Calculated properties

the product complex of the gas-phase reaction Mo(N(CH3)2)4 + SiH(NH2)3 → MoH(N(CH3)2)3 + Si(NH2)3(N(CH3)2), singlet; second reactant: a molecular model of a hydride on nitride; surface modeled: silicon nitride by ωB97X-D3(BJ) -> Si-N bond distance (bond that forms during the reaction) 1.71 Å, Si-N Mayer bond order (bond formed by the reaction) 1.17
second transition state in the aqueous cleavage of the Si-N bond of SiF2-NH in the ring SiF2NH(SiH2NH)3 (a cluster model of silicon nitride) by HF with H3O⁺, 3 further explicit waters, etchant at 1 mol/L, its parts already together, associative path; at this point: H transfer by B3LYP-D4/C-PCM -> distance between the central Si and the leaving N 1.788 Å, imaginary frequency magnitude 875 cm-1
intermediate in the aqueous cleavage of the Si-N bond of Si(OSiH3)3-NHSiH3 (a cluster model of silicon oxynitride) by two HF, 3 further explicit waters, etchant at 1 mol/L, its parts already together, associative path; at this point: adduct by B3LYP-D4/C-PCM -> distance between the central Si and the leaving N 1.964 Å, interatomic distance between Si and F in the new bond 1.723 Å, ∠(new ligand–central atom–leaving group) 179 °
SiF3-NHBH2 dissolved in water, prior to attack on the bond marked by the dash by B3LYP-D4/C-PCM -> distance between the central Si and the leaving N 1.688 Å
the second intermediate in the aqueous cleavage of the Si-N bond of Si(OH)3-NHSiH3 (a cluster model of silicon nitride) by OH⁻, 4 further explicit waters, etchant at 1 mol/L, associative path; at this point: adduct by B3LYP-D4/C-PCM -> distance between the central Si and the leaving N 2.049 Å
first transition state in the aqueous cleavage of the Si-N bond of SiF2-NH in the ring SiF2NH(SiH2NH)3 (a cluster model of silicon nitride) by H3PO4, 3 further explicit waters, etchant at 1 mol/L, associative path; at this point: Si-O forms and H transfer by B3LYP-D4/C-PCM -> distance between the central Si and the leaving N 1.693 Å, imaginary frequency magnitude 127 cm-1, Si-O distance (forming bond) 2.358 Å, bond angle between the attacking and departing groups 79 °
second intermediate for Si-N bond breaking in wet etching of silicon nitride by aqueous H2PO4⁻ (cluster model Si(NH2)F2-N(SiH3)2), 3 further explicit waters, etchant at 1 mol/L, associative path; at this point: adduct by B3LYP-D4/C-PCM -> distance between the central Si and the leaving N 1.735 Å, interatomic distance between Si and O in the new bond 1.664 Å, ∠(new ligand–central atom–leaving group) 124 °
first saddle point on the reaction path for Si–N bond breaking by water with NH3 assistance in the water-solvated SiCN model cluster Si(CH3)(NH2)2-NHSiH3, 3 further explicit waters, etchant at 1 mol/L, associative path; at this point: Si-O forms and H transfer by B3LYP-D4/C-PCM -> distance between the central Si and the leaving N 1.752 Å, imaginary frequency magnitude 835 cm-1, Si-O distance (forming bond) 2.058 Å, bond angle between the attacking and departing groups 82 °